Simulation summary

compound, space group, system, method, remark, result
CsGaP(100) surface, "Immm, No. 71", 7.7 Å thick film, r2SCAN, -, calculated energy band gap 0.90 eV
MoCr8, -, "(101)-oriented film, film thickness ~8 Å, {310}-oriented with respect to the parent cubic axes, Fe in place of the outermost Cr", r2SCAN, doubtful, magnetic moment 0.63 μ_B/atom